WMgO$_4$ in C2/c, no. 15, freestanding sheet, layer count 2 by HSE06+D3 → cleavage energy 0.32 J/m2
Y4TaN5 in I4, (110) surface, 21.1 Å film by HSE06 → DOS within ~0.2 eV of E$_F$ 0.278 states/eV per atom
BiAuOS in Cmme, no. 67, Si$_\text{Bi}$, 1 of 8 replaced by r2SCAN → DOS within ~0.4 eV of E$_F$ 0.108 states/eV per atom
CuIr$_8$(100) surface in I4/mmm, no. 139, thickness t = 8.1 Å by r2SCAN → surface energy γ 3.03 J/m2